First-principles data

## NiFe, (110) film, about 9 Å thick ({100} on the underlying cubic axes), with Ru for the outermost Fe
DFT (PBEsol) results
largest on-site spin moment: 2.792 μ_B

## Pt2Al9 (P21/c), (001) surface, 13.2 Å film
WC results
WF: 4.23 eV

## Ce<sub>2</sub>NiSi<sub>3</sub> (P-6m2, #187), (11-20)-oriented surface, 6.0 Å film
DFT (r2SCAN) results
remark: doubtful: it includes the strain energy of another functional's geometry
surface energy σ: 1.48 J/m2

## β′-CuZn, Li dopant on a Zn site, 1 in 16
DFT (r2SCAN) results
DOS near E<sub>F</sub> (about ±0.4 eV): 0.249 states/eV per atom

## K3P (P63/mmc), (0001) surface, 19.4 Å film
DFT-LDA results
surface energy σ: 0.26 J/m2

## LaCo2Ge (R-3m)
DFT (r2SCAN) results
theoretical bandgap energy: 0.00 eV

## GaAs, (110) film, about 8 Å thick
HSE06@PBE results
theoretical min. direct gap: 1.968 eV

## AgInTe2 (R3m), (11-20) surface, 7.0 Å film
DFT-LDA results
ionization potential (IP): 5.18 eV

## W<sub>3</sub>S<sub>3</sub>TeSe<sub>2</sub> (Cm, #8)
PET-OMAD-S+D3(BJ) (machine-learned potential) results
polycrystalline shear modulus in the Voigt-Reuss-Hill approximation: 54.54 GPa
E<sub>VRH</sub>: 133.9 GPa
ν<sub>VRH</sub>: 0.227

## Al<sub>3</sub>GaP<sub>4</sub> (P-43m, #215)
DFT (PBEsol) results
mass per unit volume: 2.796 g/cm^3
mean nearest-neighbor separation: 2.365 Å
lattice constant a: 5.463 Å
mean nearest-neighbour (NN) distance of aluminum for a coordination number of 4: 2.366 Å

## LaSi<sub>2</sub>TaO<sub>8</sub> (I-4m2, #119), (100)-oriented surface, 10.4 Å film
DFT (PBE) results
ionization potential (IP): 6.92 eV

## alpha-cristobalite SiO<sub>2</sub> (P4<sub>1</sub>2<sub>1</sub>2, #92), (001)-oriented surface, 5.3 Å film
hybrid DFT (HSE06) results
CBM depth below vacuum: 4.31 eV
experiment: SiO2 (phase not stated): electron affinity = 0.9 eV